Computed values

SG4 gives the calcium copper gallium germanide CaCu2GaGe (I4mm) a ΔEf of -0.37 eV atom⁻¹. r2SCAN meta-GGA predicts that ordered In0.6Al0.4Sb (I-4m2) has a lowest optical phonon frequency at Γ (imaginary shown as negative) of 37.49 cm^-1, a mean κ_lat (T = 300 K) of 11.51 W/mK, a phonon thermal conductivity perpendicular to the c-axis at 300 K of 13.44 W/mK and a lattice thermal conductivity (κxx + κyy + κzz)/3 at 300 K with one isotope per element of 11.61 W/mK. rVV10 predicts that gamma-germanium(II) telluride (+3% biaxial strain in the (001) plane, other dimensions held) has a total energy per atom referenced to zero strain of 11.35 meV atom⁻¹ and a mean in-plane stress σ∥ (positive = tensile) of 1.880 GPa. r2SCAN meta-GGA gives the zirconium niobium vanadium nitride ZrNbVN3 (P6322) a ΔEf of -1.23 eV atom⁻¹. HSE06 hybrid DFT predicts that the rubidium magnesium antimonide RbMg4Sb3 (P4/mmm) (at 8 GPa) has a ΔV/V of -18.95 %. r2SCAN meta-GGA gives the nickel palladium silver oxide NiPdAg2O4 (P2/m) a highest Γ-point phonon frequency of the simulation cell of 638.7 cm^-1. r²SCAN+rVV10 gives Mg6Zn2N (Fm-3m) a density of states N(E) averaged over approximately EF ± 0.2 eV of 0.313 states/eV per atom. DFT (PBEsol) predicts that TiPtAu2 (P4/mmm) (remark: doubtful: two programs disagree under PBEsol) has a magnetization M of 0.34 μ_B/atom.